First-principles data

Compound; Symmetry; Case; Theory; Field gradient Vzz at Ta [10²¹ V/m²]; Asymmetry η of the gradient at Ta; Quadrupole coupling of ¹⁸¹Ta [MHz]; Frequency of ¹⁸¹Ta's highest NQR line [MHz]
TaGe2; Pnma; element: Ta; r2SCAN+rVV10; -13.13; 0.17; 1006.13; 214.97